Computed values

At the DFT (r2SCAN) level, magnesium incorporated on the hafnium sublattice neighboring an oxygen-site vacancy (Mg(Hf)–V(O)) in m-hafnium oxide (O site with Hf coordination number 3 and average bond distance 2.08 Å, supercell moment 1 μB for charge -1, 0 μB for charge -2, metastable atomic arrangement for charge -2) (remark: the host also self-traps holes; such values missed their lab check) shows an emission width at 0 K (hole capture at charge -2) of 0.49 eV.

At the rev-vdW-DF2 level, the band of the Si-O stretch of OH bonded to Si (mixed with the motion of the slab's own bonds; 3 modes per cell) at the reacting site after the step O-H* + SiMe3(NMe2) → O-SiMe3* + HNMe2 on OH-terminated α-cristobalite SiO2(101) with 4.9 single Si-OH groups per nm² (simulation cell of 1.6 nm²) (remark: such values missed their lab check in r2SCAN+rVV10; the product may have lower forms) shows a harmonic wavenumber (intensity-weighted mean) of 943 cm-1.

According to transition-state theory with Eckart tunneling on CCSD(T)//ωB97X-D3(BJ), the reaction of Hf(NH2)I3 with NH3 to form Hf(NH2)2I2 and HI in the gas phase (remark: the same calculation in ωB97M-V missed its lab check on rates; its basis overbinds saddles with such heavy atoms, so the barrier is probably too low) has a log10 of the rate constant in cm³ molecule⁻¹ s⁻¹ (100 °C, high-pressure limit) of -23.8, a log10 of the rate constant in cm³ molecule⁻¹ s⁻¹ (200 °C, high-pressure limit) of -21.7, a log10 of the rate constant in cm³ molecule⁻¹ s⁻¹ (300 °C, high-pressure limit) of -20.4 and a log10 of the rate constant in cm³ molecule⁻¹ s⁻¹ (400 °C, high-pressure limit) of -19.4.

At the r2SCAN+rVV10 level, platinum incorporated on the arsenic sublattice (Pt(As)) in α-arsenic triselenide (occupying 4e with 3 Se neighbours at an average 2.42 Å) shows a distance from the Pt atom to its nearest neighbour, Se (charge -3) of 2.40 Å and a displacement of the Pt atom from the lattice site (charge -3) of 1.22 Å.

At the LC-ωPBE-D3(BJ)/SMD//B3LYP-D4 level, the Al-O bond-breaking step in wet etching of Al2O3 (modeled by the Al(OH)F(H2O)-OAl(OH)2(H2O) cluster) by liquid water (microsolvated by 3 additional waters, hydrolysis in pure water) (remark: this method missed its lab check; the change with temperature is unreliable; the metal has fewer neighbors than in many solids, so may react far more easily than its film; the metal may hold too few waters; ωB97M-V's barriers on metals are below measured ones; forms with a further bridge, which can be much lower, were left out) shows a log10 of the Eyring rate per bond in s⁻¹ (80 °C, in pure water) of 6.3.

According to LAK on r2SCAN geometries, SnO2 (space group P42/mnm) with 1.04% of the O atoms replaced by Br (5.7×10²⁰ cm⁻³) (periodic impurities in the neutral charge state, lattice vectors from r2SCAN before doping, defect point group C2v, SOC off) (remark: not checked against measurements; another form is close in energy, and other methods may prefer it) has a number of free electrons per dopant of 1.

At the G0W0@ωB97X-D3(BJ)//ωB97X-D3(BJ) level, gaseous SiF3(OAc) (name: (acetato)trifluorosilane) (remark: not checked against measurements) shows a binding energy of occupied level 16 (counted from the highest, with levels of like energy grouped) of 21.5 eV, a binding energy of occupied level 17 (counted from the highest, with levels of like energy grouped) of 25.2 eV, a binding energy of occupied level 18 (counted from the highest, with levels of like energy grouped) of 32.1 eV, a binding energy of occupied level 19 (counted from the highest, with levels of like energy grouped) of 34.6 eV, a binding energy of occupied level 20 (counted from the highest, with levels of like energy grouped) of 38.4 eV and a binding energy of occupied level 21 (counted from the highest, with levels of like energy grouped) of 39.0 eV.

According to HSE06 at r2SCAN's lattice, magnesium incorporated on the gallium sublattice neighboring the hydrogen interstitial (Mg(Ga)–H(i)) in cubic gallium arsenide (charge 0, Cs symmetry, local vibrational mode: the highest of 5, mainly a stretch of As-H) (remark: the cell may be too small; rough, as the stretch pulls hard on its neighbours) has a harmonic wavenumber (64-site cell, one k-point) of 2189 cm-1.

At the DFT (r2SCAN) level, an ordered alloy with Ga substituting for 1 of 16 Ge atoms in Ge (germanium) (space group #227) (neutral Ge15Ga supercell, space group F-43m, (111)[11-2] shear, all other stress components relaxed) shows a true shear stress (at 21% shear strain) of 5.78 GPa, a true shear stress (at 24.5% shear strain) of 6.11 GPa, a true shear stress (at 28% shear strain) of 6.20 GPa, a true shear stress (at 31.5% shear strain) of 6.16 GPa and a true shear stress (at 35% shear strain) of 5.98 GPa.

At the r2SCAN+rVV10 level, one Cl atom on free-standing graphene with a single C vacancy whose 3 rim atoms are replaced by N (position: landing site) shows a distance from the sheet's mid-plane of 2.16 Å, a Bader charge of Cl of -0.28 e, a magnetic moment in the PAW sphere of Cl of 0.00 μB, a shortest distance from the guest Cl to the sheet's C of 1.92 Å, a largest displacement of an atom of the sheet of 0.55 Å and a net spin moment of 0.00 μB.

At the DFT (r2SCAN) level, an O atom (bonded to 3 In and 1 Ga; 3.33 Å from the defect) at an O vacancy with one H 3.2 Å away (charge -1; as H on metal; the missing O was bonded to 3 In and 1 Ga; the metals nearest to the vacant site are Ga at 1.7 Å, In at 1.8 Å, In at 2.5 Å, Ga at 3.6 Å and Ga at 3.7 Å) in amorphous ternary oxide containing indium and gallium in a mole ratio of 1 to 1 (remark: such values missed their lab check; a learned potential made the glass; metals trap two of the electrons, and in HSE06 such forms are almost never as stable as charge +1) shows a quadrupole coupling C_Q of ¹⁷O of -1.37 MHz and a field-gradient asymmetry η of 0.85.

At the G0W0@ωB97X-D3(BJ)//ωB97X-D3(BJ) level, gaseous FeCp(SiH3)(CO)2 (name: dicarbonyl(cyclopentadienyl)(silyl)iron) (remark: not checked against measurements) shows a binding energy of occupied level 7 (counted from the highest, with levels of like energy grouped) of 11.7 eV, a binding energy of occupied level 8 (counted from the highest, with levels of like energy grouped) of 11.8 eV, a binding energy of occupied level 9 (counted from the highest, with levels of like energy grouped) of 13.7 eV, a binding energy of occupied level 10 (counted from the highest, with levels of like energy grouped) of 14.3 eV, a binding energy of occupied level 11 (counted from the highest, with levels of like energy grouped) of 14.7 eV and a binding energy of occupied level 12 (counted from the highest, with levels of like energy grouped) of 14.9 eV.

At the HSE06//r2SCAN+rVV10 level, the reaction HF(g) → HF(surface, split or whole) on H-passivated 4H-SiC(000-1), one H on each outermost C, after 1.0 HF per nm² have been taken up (cell area 0.98 nm²) (remark: r2SCAN+rVV10 missed its lab check on metals; a rebuilt layer, which a real surface needn't reach; on the hexagonally stacked one of this polytype's two terraces) shows a mean reaction energy (from zero up to this coverage) of -0.67 eV.

According to r2SCAN + T-matrix and Boltzmann transport, the copper interstitial (Cu(i)) in cubic aluminum antimonide (defect charge +1, carrier-phonon scattering not included) (remark: this method missed its lab check on dopants that give free carriers; the defect's scattering is probably a little low) has a threshold defect concentration (lowering the lattice thermal conductivity at 300 K by 10%) of 6.4e+18 cm⁻³ and a threshold defect concentration (lowering the lattice thermal conductivity at 300 K by 50%) of 9.1e+19 cm⁻³.

At the HSE06-D3(BJ)//r2SCAN+rVV10 with a ωB97M-V cluster correction level, the reaction CH3* + H* → CH4(g) (recombinative desorption) at the two atoms of one dimer (Ge-CH3 and Sn-H) on otherwise Cl-covered Ge(001)-2×1 (2.56 nm² cell) (remark: not checked against measurements; the surface rearranged as it relaxed) shows a reaction energy (to the separated products) of 0.83 eV, a reaction energy (to the adsorbed products, before desorption) of 0.52 eV and a desorption energy of the gaseous product of 0.31 eV.

At the DD-PBE0 on HSE06 geometries level, Co on Zr's site in monoclinic ZrO2 (space group P21/c) (charge +2, spin 5/2, about C1 symmetry) (remark: a lower, rearranged state exists; the ground state is unsure) shows a net spin on all the Co atoms of 2.48 electrons, a net spin on all the O atoms of 2.56 electrons and a net spin on all the Zr atoms of -0.04 electrons.

At the DFT (r2SCAN) level, Ge diffusion along the coincidence-site-lattice interface between Ir(111) and O-terminated α-quartz SiO2(0001) (13:4 lattice match, 13.9° rotation, strains of -0.4% and -0.4% in SiO2) (remark: this method missed its lab check; an idealized interface; metastable, as the host can rebuild around the defect) shows an activation energy including any defect formation (along [-101]) of 1.67 eV, an activation energy including any defect formation (along [1-21]) of 1.67 eV, an activation energy in the easiest direction minus the bulk's of -1.83 eV and an activation energy in the easiest direction minus the bulk's, plus the segregation energy of -3.83 eV.

At the RPBE//rev-vdW-DF2 level, cycloocta-1,5-diene on Ir(100) (cod: 1,5-cyclooctadiene) (remark: the same calculation in rev-vdW-DF2 missed its lab check on binding energies) shows a harmonic free energy of adsorption at 10 Pa (200 °C) of 0.59 eV, a harmonic free energy of adsorption at 10 Pa (300 °C) of 0.89 eV and a harmonic free energy of adsorption at 10 Pa (400 °C) of 1.19 eV.

According to rev-vdW-DF2, Ni(PF3)4 adsorbed on Ni/Si-terminated NiSi(111) precovered with 3.9 CH3 per nm² (1.54 nm² cell) has a Ni-P bond length within the adsorbate of 2.10 Å and a F-P bond length within the adsorbate of 1.58 Å.

According to DFT (PBEsol), Sb at the Σ5 (001) twist grain boundary in fcc Cu (one solute atom per 0.64 nm²) (remark: the same calculation in r2SCAN missed its lab check) has a segregation energy from a substitutional site in bulk Cu (negative if bound) (most stable site) of -0.72 eV.

According to DD-RSH-CAM, nitrogen incorporated on the tellurium sublattice (N(Te)) in BiSbTe3 (space group #10) (ordered alloy, site 2n, 1 × Sb + 2 × Bi at ⟨d⟩ = 3.04 Å) (remark: this method missed its lab check) has a highest stable charge of 0.00 e and a lowest stable charge of -1 e.

According to rev-vdW-DF2, Mn substituting for Al at the coincidence interface of Al-terminated θ-CuAl2(001) with two sheets of graphene (area per solute 1.08 nm², commensurate at 3:20 surface cells, twist angle of 15°, in-plane strains of 3.5% and -0.4% in the graphene) (remark: the same calculation in r2SCAN missed its lab check; an idealized interface, with no sites tried inside the graphene) has a Rice-Wang change in the work of separation per solute atom (negative if embrittling) (solute on the CuAl2 fracture surface) of -0.04 eV.

According to r2SCAN+rVV10, perovskite BaTiO3 with 2 Na for Ba and 2 Nb for Ti in 8 formula units (one quasi-random cell, stress-free, space group Cm, pseudocubic axes a ≤ b ≤ c) (remark: this method missed its lab check; the cell is polar, so this may be a frozen ferroelectric's response; its force constants are noisier than usual) has a soft-mode frequency along a of 99 cm-1, a soft-mode frequency along b of 99 cm-1, a soft-mode frequency along c of 62 cm-1, a soft-mode share of the ionic permittivity along a of 0.15, a soft-mode share of the ionic permittivity along b of 0.15 and a soft-mode share of the ionic permittivity along c of 0.35.

At the hybrid DFT (HSE06) level, lead incorporated on the gallium sublattice (Pb(Ga)) in Ga7AlAs8 (space group #216) (atomically ordered alloy, substitution at the 4a Wyckoff site, 4 neighbouring As atoms, average site–As distance 2.46 Å) (remark: spin-orbit coupling matters here, and is left out; this method missed its lab check) shows a transition level above valence band (+1/0) of 1.41 eV and a transition level below conduction band (+1/0) of 0.08 eV.